Sr1 Te3 (space group #127)
functional: HSE06
remark: doubtful: the cell's symmetry or starting geometry may have kept it from a lower structure
calculated bandgap: 1.20 eV